Computed values

When a surface Ni atom (bonded to 6 Si, and to Ti of the adsorbate; 1.5 Å below the adsorbate-free surface's top heavy atom; one of 2 alike) beside intact adsorbed TiI4 on bare NiSi(010), in the setting Pnma, whose b is the shortest axis (coverage 0.89 per nm²) is calculated with RPBE ΔSCF on r2SCAN+rVV10 geometries (remark: its lab check passed, but had no case like this; the thin slab distorts; the surface is metastable, as it has a lower form; partly dissociated, with a bond stretched by over 18%; its calibration, in a metal, may not carry over; at best metastable, as a reacted form is lower), the EB(Ni 2p3/2) (EF = 0, calibrated to one experimental line) is 853.27 eV.